Simulation summary

- TiNb3C4 (Pm-3m, No. 221): rSCAN density of states within about 0.2 eV of the Fermi level 0.324 states/eV per atom
- La2PdCu (Amm2): LDA density of states within about 0.2 eV of the Fermi level 1.031 states/eV per atom, mean Fermi velocity 2.999 10⁵ m/s
- BaIr2Sn2 (I4/mmm, No. 139): LDA+SOC density of states within about 0.2 eV of the Fermi level 0.342 states/eV per atom
- PdNiGe (P4/nmm, No. 129): AM05 density of states within about 0.2 eV of the Fermi level 0.165 states/eV per atom
- Zn3IrAu2 (P4/mmm, No. 123): PBEsol density of states within about 0.2 eV of the Fermi level 0.249 states/eV per atom
- Ca3Mg (Pm-3m): HSE06 density of states within about 0.2 eV of the Fermi level 0.892 states/eV per atom, mean Fermi velocity 4.593 10⁵ m/s
- ScGe2 (Cmcm, No. 63), +2% equibiaxial strain in (001), other strain components zero: AM05 density of states within about 0.2 eV of the Fermi level 0.440 states/eV per atom
- Ti2Ta4N3 (Cm, No. 8): LAK density of states within about 0.2 eV of the Fermi level 0.291 states/eV per atom
- WCu2In (P4/mmm, No. 123): HSE06 density of states within about 0.2 eV of the Fermi level 0.257 states/eV per atom, mean Fermi velocity 7.663 10⁵ m/s, shear modulus (Hill average) 65.33 GPa, Young's modulus (Hill average) 171.7 GPa, elastic constant C11 272.6 GPa, elastic constant C12 87.35 GPa
- Pb2TiSe2S2 (Fmm2), on the lattice of Cd2TiSe2S2: PBEsol density of states within about 0.2 eV of the Fermi level 0.209 states/eV per atom
- HfNb5 (Cmmm, No. 65): LDA density of states within about 0.2 eV of the Fermi level 1.522 states/eV per atom
- CaMgZnAl (F-43m, No. 216), at 1.5 gigapascals: LAK density of states within about 0.2 eV of the Fermi level 0.264 states/eV per atom, mean Fermi velocity 10.34 10⁵ m/s
- B20 PtAl: MS-PBEl density of states within about 0.2 eV of the Fermi level 0.197 states/eV per atom
- ZrNbIn (I4mm, No. 107): PBEsol density of states within about 0.2 eV of the Fermi level 1.212 states/eV per atom, mean Fermi velocity 2.397 10⁵ m/s, Drude plasma energy (mean over directions) 3.392 eV, Drude plasma energy (in the basal plane) 3.114 eV, Drude plasma energy (along c) 3.890 eV, resistivity times mean free path, ρλ (mean over directions) 11.76 10⁻¹⁶ Ω m²
- TiMo3Ga2C2 (P3m1, No. 156): M11-L density of states within about 0.2 eV of the Fermi level 0.474 states/eV per atom
- ScZn4Al (F-43m): PBEsol density of states within about 0.2 eV of the Fermi level 0.487 states/eV per atom, elastic constant C11 96.94 GPa, elastic constant C12 81.80 GPa, elastic constant C44 -6.96 GPa
- Pd3TeS3Se2 (Cm, No. 8): rVV10 density of states within about 0.2 eV of the Fermi level 0.428 states/eV per atom, shear modulus (Hill average) 25.91 GPa, Young's modulus (Hill average) 68.41 GPa, Poisson's ratio (Hill average) 0.320
- BaSb2O6 (P4/mmm, No. 123), -2% (001) biaxial strain: AM05 density of states within about 0.2 eV of the Fermi level 0.211 states/eV per atom
- rock-salt CrC, +1.6% equibiaxial strain in (110), other strain components zero: WC density of states within about 0.2 eV of the Fermi level 0.954 states/eV per atom, mean Fermi velocity 2.387 10⁵ m/s, spin polarisation near the Fermi level 55.97 %, largest spin moment on one atom 1.571 μB
- AgPt (P4/nmm), on the lattice of RuPt: PBEsol density of states within about 0.2 eV of the Fermi level 0.779 states/eV per atom, mean Fermi velocity 4.537 10⁵ m/s, Drude plasma energy (mean over directions) 6.572 eV, Drude plasma energy (in the basal plane) 7.305 eV, resistivity times mean free path, ρλ (mean over directions) 7.480 10⁻¹⁶ Ω m², resistivity times mean free path, ρλ (in the basal plane) 5.975 10⁻¹⁶ Ω m²
- Zr2AgAuZn2 (P-6m2, No. 187), at 5 gigapascals: r²SCAN density of states within about 0.2 eV of the Fermi level 0.512 states/eV per atom
- Y2C (P-3m1): WC density of states within about 0.2 eV of the Fermi level 1.013 states/eV per atom, mean Fermi velocity 2.210 10⁵ m/s
- LaNiO3 (Imma): r2SCAN+SOC density of states within about 0.2 eV of the Fermi level 0.289 states/eV per atom
- PdAu2In (P4/mmm, No. 123): LDA density of states within about 0.2 eV of the Fermi level 0.437 states/eV per atom, mean Fermi velocity 6.816 10⁵ m/s
- TiVW6 (P4/mmm, No. 123): r2SCAN+SOC (remark: doubtful: the average over energy may be far from the value at the Fermi level itself, and can even change the other way) density of states within about 0.2 eV of the Fermi level 0.567 states/eV per atom
- TaV5Rh2 (P-4m2, No. 115): HSE06 density of states within about 0.2 eV of the Fermi level 0.426 states/eV per atom
- RhZn2Ga (P63/mmc, No. 194): BLYP density of states within about 0.2 eV of the Fermi level 0.461 states/eV per atom
- MnIrPtAu (Pmmm), on the lattice of TiIrPtAu: LDA density of states within about 0.2 eV of the Fermi level 1.003 states/eV per atom, mean Fermi velocity 3.183 10⁵ m/s, spin polarisation near the Fermi level 38.28 %, largest spin moment on one atom 3.390 μB
- Zr4AgAl3 (I4/mmm, No. 139): r2SCAN-L density of states within about 0.2 eV of the Fermi level 0.835 states/eV per atom
- Sc3Zn2Ga (P-3m1, No. 164), +1.6% (0001) biaxial strain: r2SCAN+rVV10 density of states within about 0.2 eV of the Fermi level 0.685 states/eV per atom
- SnGe3C2 (P3m1, No. 156), -1.6% (0001) biaxial strain: r2SCAN+D3(BJ) density of states within about 0.2 eV of the Fermi level 0.135 states/eV per atom
- TaWN (P31m, No. 157): r²SCAN density of states within about 0.2 eV of the Fermi level 0.447 states/eV per atom